Computed values

compound & space group & system & functional & remark & result \\
\hline
gas-phase dissociative electron attachment e⁻ + P(NH2)(NHtBu)2 → P(NH2)(NHtBu)⁻ + NHtBu & - & - & r2SCAN-D4//ωB97X-D3(BJ) & not checked against measurements & thermochemical threshold energy at 0 K 2.56 eV \\
N on O's site with added H near the interface of amorphous Al2O3 on ZnO(11-20) & - & d$_{int}$ = 2.3 Å (in ZnO, from interface #1) & r2SCAN meta-GGA & one site in one model; one charge is only metastable; the passivant doesn't stay bonded at the defect; the same calculation in HSE06 missed its lab check & transition level above valence band of ZnO (+3/+2) -0.29 eV; transition level above valence band of ZnO (+2/+1) -0.14 eV \\
Ta3N5 & Cmcm & Ir on Ta's site, on the 8f site with 6 N neighbours at a mean 2.09 Å & DD-RSH-CAM & - & distance from the Ir atom to its nearest neighbour, N (charge -2) 2.07 Å; displacement of the Ir atom from the lattice site (charge -2) 0.10 Å \\
wurtzite AlN & P63mc & Zr on Al's site next to interstitial N, charge +1, spin 1/2, about C1 symmetry, nucleus: N with 4 Al at 1.86 to 1.90 Å, 3.73 Å from the atom with the most spin & HSE06 hybrid DFT & - & net p spin on the atom (in its PAW sphere) 0.018 electrons \\
TaNI$_3$* → TaNI$_2$* + I* on the N-terminated ε-TaN(10-11) surface & - & - & harmonic transition-state theory on rev-vdW-DF2 & this method missed its lab check on barriers; the saddle has no imaginary mode on a rigid slab & log10 of the forward rate constant in s⁻¹ (200 °C) 12.2; log10 of the forward rate constant in s⁻¹ (300 °C) 12.2; log10 of the forward rate constant in s⁻¹ (400 °C) 12.2; log10 of the backward rate constant in s⁻¹ (300 °C, per site at unit coverages) 7.0 \\
pristine Ag(111) & - & band of the rock of CH3 bonded to Si (mixed with the antisymmetric Si-C stretch of CH3 bonded to Si; the 2nd highest in wavenumber of 3 such; 2 modes per cell) at the reacting site after the step SiMe3(NMe2) → SiMe3* + NMe2*, supercell cross-section 1.2 nm² & rev-vdW-DF2 & not checked against measurements; the product may have lower forms & infrared intensity (per cell, field normal to the surface) 0.1 km/mol \\
β-Si$_3$N$_4$ & - & Ge–Hf complex (GeSi–HfSi), total magnetic moment 1 μB for q = -1 and 0 μB for q = -2, metastable configuration at q = -1 & r2SCAN meta-GGA & it has rearranged away from the named sites; one charge is never the lowest (negative U); such values missed their lab check & relaxation energy (charge -1, from the geometry of charge -2) 1.32 eV; relaxation energy (charge -2, from the geometry of charge -1) 1.27 eV \\
bare 4H-SiC(11-20) & - & Cl atom (in Cl3Si; bonded to Si, and to Si of the surface) of reacted SiCl4 (split into Cl3Si (on C and Si) and Cl (on Si)), coverage 0.93 per nm² & r2SCAN on r2SCAN+rVV10 geometries & other products may be lower & Bader charge of Cl (ground state) -0.76 e; Bader charge of Cl (with the core hole, counting its charge) -0.08 e; adsorbate's gain of Bader electrons with the core hole (which overstates the charge transfer) 0.26 \\
P segregant at the Ti-terminated Cu(111)/TiN(111) coincidence interface & - & one solute atom per 0.66 nm², with TiN strained -2.4% and -2.4% to fit a 4:3 surface-cell match at 30° rotation & RPBE & not checked against measurements; an idealized interface, with no sites tried inside the TiN & segregation energy from a substitutional site in bulk Cu (negative if bound) (most stable site) -0.86 eV \\
rhombohedral Sb2Te3 & R-3m & interstitial Ni & HSE06 hybrid DFT & an unsure finite-size correction; a lower state may be missing; spin-orbit coupling matters here, and is left out; less sure for a partly filled d or f shell; this method missed its lab check & transition level above valence band (+1/0) 0.39 eV; transition level below conduction band (+1/0) 0.09 eV \\
Mo(110), with half a layer of O in threefold hollows (2×1) & - & band of the symmetric Mo-O stretch of OH bonded to three Mo (one mode per cell) at the reacting site after the step H2O → OH* + H* (H2O dissociates at a bond to H), 1.1 nm² cell & DFT (PBEsol) & such values missed their lab check in r2SCAN+rVV10; the product may have lower forms & harmonic wavenumber 499 cm-1 \\
layered hexagonal GaN co-doped with 8.33 cat% Be and 8.33 cat% Ti, held flat & - & fully relaxed, single Ga$_{40}$Be$_4$Ti$_4$N$_{48}$ SQS & DFT (PBEsol) & not checked against measurements & lattice constant a 3.276 Å; lattice constant c 4.715 Å \\
Al(CH$_3$)F adsorbed on the Al-terminated NiAl(100) surface & - & - & RPBE//rev-vdW-DF2 & the same calculation in rev-vdW-DF2 missed its lab check & formation energy (against Al(s), CH4(g), HF(g) and H2(g)) -1.82 eV \\
the sublimation 1/3 Ag3(C5HF6N2)3(s) → AgC5F6HN2(g) (C5HF6N2 has SMILES FC(F)(F)c1cc(C(F)(F)F)[n-]n1) & - & molecular crystal, space group P-1, 2 formula units per primitive cell, an ordered model of a disordered crystal & PBE0-D4//rev-vdW-DF2 & the same calculation in rev-vdW-DF2 missed its lab check on differences between like compounds & static sublimation energy (no vibrations) 245.3 kJ/mol; sublimation enthalpy at 298 K 237.6 kJ/mol \\
α-cristobalite SiO2(101) with 4.9 single silanols per nm² & - & gain peak (mostly the O-H stretch of hydrogen-bonded OH bonded to Si; the 3rd highest in wavenumber of 3 such) in the infrared difference spectrum (after less before, reacting groups only, field normal to the surface, 20 cm-1 line width) of the step O-H* + Si(nPr)(OMe)3 → O-Si(OMe)3* + C3H8, 1.6 nm² cell & r2SCAN+rVV10 & such values missed their lab check in r2SCAN+rVV10; the product may have lower forms & harmonic wavenumber 3337 cm-1 \\
bare W(110) & - & C atom (in C5H7CuO2; bonded to H and 2 C, and to 2 W of the surface) of the adsorbed product of the step Cu(acac)2 → Cu(acac)* + acac*, coverage 0.88 per nm² & r2SCAN ΔSCF on r2SCAN+rVV10 geometries & its lab check passed, but had no case like this; the product may have lower forms & core-level C 1s binding energy (from the Fermi level, calibrated to one measured line) 284.40 eV \\
bare Pt(111) & - & reaction WF5* → WF4* + F* (further dissociation; following WF6 → WF5* + F*; the grafted W is bonded to one Pt of the surface), 1.07 nm² cell & rev-vdW-DF2//r2SCAN+rVV10 & not checked against measurements; its electronic state is in doubt & activation barrier 0.90 eV; reverse barrier 0.09 eV \\
a free-standing (111) film of 5 cation layers cut from non-polar orthorhombic (Pbcn) Hf0.5Zr0.5O2 & - & indexed on a 4.9 × 5.7 × 5.2 Å cell, Hf and Zr in alternate planes, with 2 × (O replaced by 2 F) on each face per 48 Å² cell & one-shot HSE06 on r2SCAN+rVV10 orbitals and geometries & not checked against measurements; the bare film is only metastable & energy change from the bare film (per O replaced by 2 F, taking up HF and giving off H2O, negative if favorable) -2.348 eV; change in ionisation energy from the bare film (from the bulk band edge, mean of both faces) 1.40 eV \\
Ru2Al3 & I4/mmm & interstitial S, most stable site, S next to 2 Al and 4 Ru & r2SCAN meta-GGA & - & shortest S-Al distance 2.14 Å; shortest S-Ru distance 2.25 Å; distance of S from the nearest ideal Al site 1.54 Å \\
(Ta, Li) co-doped anatase TiO$_2$ (3 Ta_Ti + 1 Li_Ti in 16 f.u.) & - & lowest-energy arrangement found, stress-free, space group Pmm2, ideal anatase cell axes with a ≤ b, single domain at 0 K and fixed strain & DFT-LDA & the same calculation in r2SCAN+rVV10 missed its lab check & permittivity between fields of ±1 MV/cm (along b) 65.4; polarization induced by 1 MV/cm (along b) 5.70 μC/cm²; energy density stored at 1 MV/cm (along b) 2.76 J/cm³ \\
interstitial H near the interface of SiO2 on Si(001) (model 3) & - & 1.3 Å into the amorphous SiO2 from interface 1, bonded to 1 Si at charge +1, bonded to 1 Si at charge -1, Fermi level at the VBM of Si, against H2 molecules & HISS & one site in one model; its rebonding leaves an atom further out short of a bond; not checked against measurements & formation energy (charge -1) 2.48 eV \\
polar orthorhombic (Pca21) ZrO2 with Gd on 12.5% of the cation sites and compensating vacancies on 3.12% of the O sites & - & clamped to the polar phase's (001) plane at +2% biaxial strain, in its own lowest orientation, one quasi-random Zr28Gd4O62 cell & r2SCAN+rVV10 & - & mean Bader charge of Gd 2.22 e; mean Bader charge of Zr 2.68 e; mean Bader charge of O -1.35 e \\
Nb & No. 229 & Pd_Nb at the 1/2⟨111⟩ edge dislocation, slip vector 1/2⟨111⟩ on (110), line sense along ⟨112⟩, one defect per 8.0 Å of dislocation length & DFT (PBEsol) & - & distance from Pd to its nearest atom (at the core) 2.57 Å; Löwdin charge of Pd (at the core) 0.33 e; distance of its best site from the core's centre 0.8 Å; excess Voronoi volume of its best site in the clean core -3.1 % \\
α-GaN & - & Cd–Zn complex (CdGa–ZnGa), charge -1, spin 1/2, about C1 symmetry, nucleus: Ga with 4 N at 1.92 to 1.95 Å, 1.92 Å from the atom with the most spin & HSE06 hybrid DFT & - & quadrupole coupling eQVzz/h of ⁶⁹Ga 5.38 MHz; field-gradient asymmetry η 0.53; net spin on the atom (in its Voronoi cell) -0.004 electrons; net s spin on the atom (in its PAW sphere) -0.005 electrons; net p spin on the atom (in its PAW sphere) -0.010 electrons; net d spin on the atom (in its PAW sphere) 0.009 electrons \\